First-principles data

Crystal	Symmetry	Method	Calculated bandgap energy [eV]
KNaC2	Pmmn	DD-RSH-CAM	7.6